* Ir3NiSi2 (P-4m2), neutral Ir-on-Si antisite, 24-atom cell: r²SCAN-L density of states N(E) averaged over approximately E_F ± 0.4 eV 0.645 states/eV per atom
* Mg2C3 (Pnnm), Re substituting for Mg, 4.17% Re: r²SCAN (remark: doubtful) max. atomic spin moment m_s 0.358 μ_B
* Nb3TaCo4Si4 (Pmm2): HISS density of states N(E) averaged over approximately E_F ± 0.4 eV 0.235 states/eV per atom, spin polarization near the Fermi level 22.34 %, max. atomic spin moment m_s 1.937 μ_B
* Sn6SSe5 (C2/m): GGA-PBEsol (remark: without LO-TO splitting) highest Γ-point phonon frequency 159 cm^-1
* Rb3Tl3Cl2Br4 (No. 8): PET-OMat-S (machine-learned potential) Hill-averaged shear modulus G_H 6.82 GPa, Hill Young's modulus E_H 17.62 GPa, highest phonon frequency at q = 0 for the cell used in the calculation 130.8 cm^-1, alloy formation enthalpy from the P-3m1 parent compounds Tl3ClBr2 and Rb3ClBr2 -2.982 meV atom⁻¹, ν (Hill average) 0.293, polycrystalline longitudinal elastic wave velocity v_l 2.286 km/s
* V4GeSiN2 (No. 187), (11-20) surface plane, 4.4 Å thick film: PET-OMat-S (machine-learned potential) surface energy σ 1.90 J/m2
* cesium tetrafluoroantimonate(III) (CsSbF4) (No. 5), (100) surface plane, 7.5 Å thick film: HSE03 calculated lowest direct bandgap 5.520 eV
* ScAgGa (No. 157), neutral scandium antisite on the gallium site, 27-atom simulation cell: HSE density of states N(E) averaged over approximately E_F ± 0.4 eV 0.355 states/eV per atom
* Sc3ZrSn2 (No. 115), neutral scandium antisite on the zirconium site, 24-atom cell, μ_i = μ_i(pure element): TM (remark: doubtful: it includes the strain energy of another functional's geometry) E_form -0.16 eV
* La2AuZnSi2 (No. 187): r²SCAN mean atomic volume 23.2 Å³ per atom
* aluminum niobate (AlNbO4) (No. 3), substitutional phosphorus on the oxygen site (site 4 of 6), 1 out of 24: GGA-PBEsol substitution energy E_sub 5.96 eV
* HfZr5GaBi2 (No. 38): r²SCAN calculated density 9.130 g/cm³, average nearest-neighbor distance 2.876 angstrom, unit-cell parameter a 3.990 angstrom, unit-cell edge length b 13.32 angstrom, c lattice constant 7.681 angstrom, average nearest-neighbor distance around Hf (CN = 11) 3.126 angstrom
* FeCu8 (No. 139), (001) surface plane, 7.1 Å thick film: r²SCAN (remark: not the ground state) WF 4.48 eV
* CaZn2Al2 (No. 129), (110) surface plane, 4.1 Å thick film: HSE (remark: doubtful: it includes the strain energy of another functional's geometry) surface energy σ 1.00 J/m2
* Cs2LiAlCl6 (P-3m1), Sn substituting for Al, 25% Sn: HSE calculated largest spacing between adjacent energy levels near the Fermi level 2.915 eV, calculated occupied-unoccupied gap 1.044 eV, net magnetic moment of the simulation cell (spin only) 1 μ_B, max. atomic spin moment m_s 0.310 μ_B
* Pt12Si3Ge (No. 111): MS-B86bl (remark: doubtful: it includes the strain energy of another functional's geometry) heat of formation -0.46 eV per atom
* Sr5Ta4O15 (No. 164): SevenNet-l3i5 (machine-learned potential) heat of formation -3.03 eV per atom
* CoPtNi2 (No. 119), (100) surface plane, 9.0 Å thick film: HISS (remark: doubtful: it includes the strain energy of another functional's geometry) surface energy σ 1.28 J/m2
* CuAlSTe (Cc): GGA-PBEsol Debye temperature from elastic constants 298.8 K
* MgCoZn12 (No. 12): GGA-PBEsol density of states N(E) averaged over approximately E_F ± 0.4 eV 0.264 states/eV per atom, Hill-averaged shear modulus G_H 43.50 GPa, Hill Young's modulus E_H 113.2 GPa, ν (Hill average) 0.301, polycrystalline longitudinal elastic wave velocity v_l 4.570 km/s, polycrystalline transverse sound velocity 2.438 km/s
* Hf2AuN (No. 194), substitutional silver on the gold site, 1 out of 8: HSE density of states N(E) averaged over approximately E_F ± 0.4 eV 0.338 states/eV per atom
* AcZnPO (No. 166), neutral hydrogen interstitial, 32-atom simulation cell: GGA-PBEsol largest displacement of a host atom 0.564 angstrom
* HfPd2P2 (No. 164), (11-20) surface plane, 7.8 Å thick film: DFT-LDA calculated energy band gap 0.00 eV
* CoWP2 (P63/mmc), (11-20) surface, 4.9 Å film: N12 (remark: doubtful) density of states N(E) averaged over approximately E_F ± 0.2 eV 0.596 states/eV per atom